ωB97M-V/SMD//B3LYP-D4 run on the aqueous cleavage of the Si-O bond of Si(OH)2F-OSiH3 (a cluster model of SiO2) by water (helped by ethylenediamine), 3 further explicit waters, etchant at 1 mol/L, associative path (remark: this method missed its lab check; the change with temperature is unreliable) finished: Gibbs energy barrier at 80 °C (largest rise from the reactants or any minimum reached first) = 46.0 kJ/mol, log10 of the Eyring rate per bond in s⁻¹ (80 °C, 1 mol/L of etchant) = 6.1
rev-vdW-DF2 run on NH3-covered Al/Ni-terminated NiAl(110), A = 0.94 nm² finished: work function (1.1 per nm²) = 3.89 eV, mean Bader charge per adsorbate (1.1 per nm²) = -0.05 e, work function (2.1 per nm²) = 3.14 eV, mean Bader charge per adsorbate (2.1 per nm²) = -0.08 e, work function (3.2 per nm²) = 2.68 eV, mean Bader charge per adsorbate (3.2 per nm²) = -0.11 e
r2SCAN ΔSCF on HSE06 geometries run on Si(110) with an overlayer of SiO2, mean line of the regular Si atoms inside the amorphous SiO2 in a stack (remark: one small model of the interface; the frozen core made Si's shifts 12% too large in test molecules; includes this model's interface dipole) finished: core-level Si 2p binding-energy shift (relative to the mean line inside the Si) = 4.02 eV
ωB97M-V without VV10//ωB97X-D3(BJ) run on gaseous CoI(CO), name: carbonyliodocobalt (remark: not checked against measurements) finished: mean static electronic polarizability = 12.4 Å³
r2SCAN+rVV10 run on hydrogenated a-SiC containing 42 atom % H (Si40C44H60 supercell), reaction Si-H + NH3 → Si-NH2 + H2 of one molecule with one Si-H bond, at one 1.49 Å bond picked as typical, with the attacked Si bonded to 1 H, 2 C and 1 Si, and the leaving H to 1 Si, with the molecule beside it, before it reacts (remark: the glass is a bond-switching model) finished: distance from the attacked Si to the leaving H = 1.49 Å, distance from the attacked Si to the molecule's N = 3.57 Å, distance from the molecule's N to the transferred H = 1.02 Å, distance from the leaving H to the transferred H = 2.53 Å
DLPNO-CCSD(T)/CBS//B3LYP-D4 plus ωB97M-V/SMD solvation run on aqueous cleavage of the Si-Si bond of Si(SiH3)(CH3)(OH)-SiH3 (a cluster model of silicon with carbon) by water, extra explicit H2O: 3, medium: pure water, mechanism: direct with no adduct (remark: this method missed its lab check; in ωB97M-V/SMD it lies below a neighboring minimum, so is no barrier from that side) finished: Gibbs energy of the second transition state relative to the separated reactants (2 H transfers, 25 °C) = 90.3 kJ/mol
LAK on r2SCAN geometries run on low-density a-InGaZnO4 (ρ = 4.75 g/cm³), O atom (bonded to 1 In, 1 Ga and 1 Zn; 2.75 Å from the defect) at interstitial H (charge -1; as a hydroxyl; nearest metals Zn at 2.6 Å, In at 2.7 Å, Ga at 2.7 Å, Zn at 2.8 Å and Ga at 2.9 Å) (remark: such values missed their lab check; a learned potential made the glass; metals trap two of the electrons, and in HSE06 such forms are almost never as stable as charge +1; includes a lasting rearrangement of the glass) finished: quadrupole coupling C_Q of ¹⁷O = 4.11 MHz
LC-ωPBE-D3(BJ)/SMD//B3LYP-D4 with no outer waters run on aqueous conversion of [Sn(H2PO4)(H2O)4]⁺ (roughly square pyramidal, singlet, ligand bound by 1 phosphoryl O, protonated at phosphoryl O ×2) to [Sn(H2PO4)(H2O)2]⁺ (trigonal pyramidal, singlet, ligand bound by 1 phosphoryl O, protonated at phosphoryl O ×2), balanced by liquid water; ligand, in any protonation state: phosphate (remark: not checked against measurements) finished: standard Gibbs energy change at 25 °C = 4.2 kJ/mol